{"compound": "monoclinic TaO₂F", "space_group": "C2/c, no. 15", "method": "r2SCAN+U", "net magnetic moment μ [Bohr magnetons per atom]": 0.0}
{"compound": "CaO", "space_group": "F-43m", "method": "HSE06 hybrid DFT", "high-frequency dielectric constant": 2.90, "lowest optical phonon frequency at Γ [cm⁻¹]": 378, "top of the phonon spectrum at Γ with the LO–TO correction applied [cm⁻¹]": 571, "measured": "CaO (Fm-3m): electronic permittivity 3.28 (square of refractive index, labelled sodium D line)"}
{"compound": "orthorhombic perovskite CaHfO₃", "system": "temperature: 300, mass of: Hf, mass: 69.7", "method": "Boltzmann equation in r2SCAN, with Hf's mass set to 69.7", "κ_l,avg (300 K, BTE, r2SCAN, mass of one element modified) [W m⁻¹ K⁻¹]": 5.69, "maximum directional κ_L at 300 K from the r2SCAN phonon Boltzmann transport equation with one element's mass modified [W m⁻¹ K⁻¹]": 5.98, "lowest directional κ_L at 300 K (r2SCAN, phonon BTE, mass of one element altered) [W m⁻¹ K⁻¹]": 5.20, "κ_lat anisotropy ratio (max/min) at 300 K from the r2SCAN phonon BTE with mass substitution on a single element": 1.15, "mean phonon thermal conductivity of the isotopically pure crystal at 300 K from the Boltzmann transport equation in r2SCAN, with the mass of one element altered [W m⁻¹ K⁻¹]": 5.74, "r²SCAN BTE mode-averaged phonon linewidth normalized by frequency at 300 K with mass substitution on one element [%]": 2.25}
{"compound": "monoclinic Ga₂Te₃", "space_group": "Cc, no. 9", "method": "HSE06 with spin-orbit coupling where it matters, over all directions", "m_e* [m₀]": 0.33, "measured": "Ga2Te3 (α, cubic, F-43m): electron mass 0.39 m_e"}
{"compound": "tetragonal La₂Hf₂O₅S₂", "space_group": "I4/mmm, no. 139", "method": "r2SCAN meta-GGA", "calculated Kane energy at the minimum direct band gap [eV]": 0.00}
{"compound": "tetragonal MnCo₂Ga₃ (110)", "space_group": "P4/mmm, no. 123", "method": "r2SCAN meta-GGA", "surface energy per unit area [J m⁻²]": 1.5}
{"compound": "monoclinic V₂O₃", "method": "r2SCAN+U", "remark": "without LO-TO splitting", "ω_max(Γ) [cm⁻¹]": 651}
{"compound": "YNbN2", "space_group": "P63/mmc", "method": "r2SCAN meta-GGA", "average volume per atom [Å3/atom]": 12}
{"compound": "trigonal NbVInC", "space_group": "P3̄m1, no. 164", "method": "DFT (PBEsol)", "ΔE_f [eV per atom]": -0.5}
{"compound": "orthorhombic As₄Se₃", "space_group": "Pnma, no. 62", "method": "r2SCAN+D4", "ΔE_f [eV per atom]": -0.1}
{"compound": "monoclinic Y₂CoSi₂", "space_group": "C2/m, no. 12", "method": "r2SCAN meta-GGA", "middle principal plasma frequency normalised by the highest": 0.99, "solar absorptance α_s (flat surface) [%]": 52, "−ε_1/ε_2 at 1064 nm": 0.00, "reflectance at 1064 nm [%]": 53, "reflectivity difference ΔR between polarisations at λ = 1064 nm [points]": 13}
{"compound": "monoclinic Ni₃RhSi₄", "space_group": "P2₁/m, no. 11", "method": "r2SCAN meta-GGA", "majority-minus-minority spin polarisation of the current [%]": 0.00, "smallest principal plasma frequency [eV]": 2.47, "plasma frequency maximized over polarization directions [eV]": 4.64, "ρλ [10⁻¹⁶ Ω m²]": 17.6, "resistivity times electron mean free path along the axis where the product is smallest [10⁻¹⁶ Ω m²]": 12.9, "(ρλ)_max (worst axis) [10⁻¹⁶ Ω m²]": 43.5}
{"compound": "tetragonal SrMg₆MnO₈", "space_group": "P4/mmm, no. 123", "method": "r2SCAN+U", "average volume per atom [Å3/atom]": 11}
{"compound": "orthorhombic Cu₄TeS₃", "space_group": "Pmn2₁, no. 31", "method": "r2SCAN meta-GGA", "remark": "without scattering by electrons; metallic, and in good metals electrons carry most of the heat; the lattice part leaves out scattering by electrons, so may be too high", "a-axis lattice thermal conductivity at 300 K (r2SCAN, phonon BTE) [W m⁻¹ K⁻¹]": 3.28, "κ_ph(300 K) parallel to b from the Peierls–Boltzmann equation at the r²SCAN level [W m⁻¹ K⁻¹]": 2.88, "c-axis lattice thermal conductivity at 300 K from the Boltzmann transport equation with r2SCAN [W m⁻¹ K⁻¹]": 5.92, "isotope-pure κ_ph at T = 300 K, averaged over directions (BTE, r2SCAN) [W m⁻¹ K⁻¹]": 4.08, "maximum directional lattice thermal conductivity at 300 K from the Boltzmann transport equation with r2SCAN [W m⁻¹ K⁻¹]": 5.92}
{"compound": "tetragonal Sm₂TlH₂", "space_group": "I4/mmm, no. 139", "method": "r2SCAN, for the best-conducting or the mean polarisation", "remark": "above a zero of ε1 at 1.04 eV that is too damped to count", "energy ħω_pl of the lowest plasma resonance (highest-conductivity or mean polarisation) [eV]": 11.46}
{"compound": "monoclinic BaSnO₂", "space_group": "P2₁/c, no. 14", "method": "HSE06 hybrid DFT", "calculated smallest direct gap [eV]": 2.25, "calculated band gap including spin-orbit coupling [eV]": 2.25, "density [g/cm3]": 6.04, "ΔE vs. competing phases [meV/atom]": 87}
{"compound": "cubic Cs₂NaInF₆", "space_group": "Fm3̄m, no. 225", "method": "r2SCAN meta-GGA", "optical dielectric constant calculated with r2SCAN": 2.27}
{"compound": "CaFe2O4-type SrIn₂O₄", "method": "r2SCAN meta-GGA", "density [g/cm3]": 6.81, "ΔE vs. competing phases [meV/atom]": -65, "E_coh [eV per atom]": 4.81}
{"compound": "moncheite (PtTe₂)", "method": "G₀W₀@r2SCAN", "hot-electron lifetime at 2 eV (G0W0) [fs]": 4.9, "electron λ_inel (2 eV, G₀W₀) [nm]": 3.7, "electron λ_inel (5 eV, G₀W₀) [nm]": 2.2, "quasihole lifetime at 2 eV from one-shot GW [fs]": 10.3, "G0W0 hole inelastic mean free path at 2 eV [nm]": 7.4}
{"compound": "cubic HfPdCuIn", "space_group": "F4̄3m, no. 216", "method": "r2SCAN+rVV10", "bulk elastic modulus [GPa]": 154}
{"compound": "tetragonal Ba₂MgGe₂O₇", "space_group": "P4̄2₁m, no. 113", "method": "r2SCAN+U", "density [g/cm3]": 4.72, "ΔE vs. competing phases [meV/atom]": -17}
{"compound": "tetragonal CaZnAl₃", "space_group": "I4mm, no. 107", "method": "r2SCAN meta-GGA", "shear elastic modulus [GPa]": 53, "Young modulus [GPa]": 125}
{"compound": "tetragonal Nb₄NiBi₂", "space_group": "I4/mcm, no. 140", "method": "revTPSS", "density [g/cm3]": 10.39, "Fermi-level density of states [per eV per atom]": 0.90}
{"compound": "hexagonal Fe₃Ge", "method": "r2SCAN+DMFT at 600 K with a fixed double counting, paramagnetic, with an assumed rate for phonons", "electrical resistivity at 600 K from dynamical mean-field theory [μΩ·cm]": 107, "DFT+DMFT thermopower S(600 K) [μV/K]": 0.1}
{"compound": "triclinic Gd₃CuO₆", "space_group": "P1̄, no. 2", "system": "temperature: 300", "method": "Boltzmann equation in r2SCAN+U", "average phonon linewidth-to-frequency ratio at 300 K from the Boltzmann transport equation with r2SCAN+U [%]": 2.52, "relative contribution of phonon coherences to the lattice thermal conductivity at 300 K (BTE, r2SCAN+U) [%]": 12.19}
{"compound": "orthorhombic Ag₃TiTe₄", "space_group": "Cmmm, no. 65", "method": "r2SCAN+rVV10", "shear elastic modulus [GPa]": 17, "Young modulus [GPa]": 46}
{"compound": "orthorhombic Sr₂Al₂O₅ (310)", "space_group": "Ima2, no. 46", "method": "r2SCAN+rVV10", "surface energy per unit area [J m⁻²]": 1.4}
{"compound": "orthorhombic SrScO(BO₃)", "space_group": "Pnma, no. 62", "method": "G0W0 with spin-orbit coupling", "calculated band-gap energy [eV]": 7.2}
{"compound": "9R-BaGeO₃", "space_group": "R3̄m, no. 166", "method": "r2SCAN meta-GGA", "calculated band-gap energy [eV]": 2.6}
{"compound": "orthorhombic Sc₆FeCu₅", "space_group": "Immm, no. 71", "method": "r2SCAN meta-GGA", "bulk elastic modulus [GPa]": 93}
{"compound": "tetragonal BaNb₅O₈", "space_group": "P4/m, no. 83", "method": "r2SCAN meta-GGA", "bulk elastic modulus [GPa]": 187}
{"compound": "orthorhombic Sc₂InO", "space_group": "Cmcm, no. 63", "method": "r2SCAN meta-GGA", "r2SCAN BTE mean free path Λ_50 at 50% thermal conductivity accumulation at 300 K [nm]": 26.0, "proportion of heat-carrying phonon scattering due to four-phonon interactions in an r2SCAN BTE calculation at 300 K [%]": 10.8}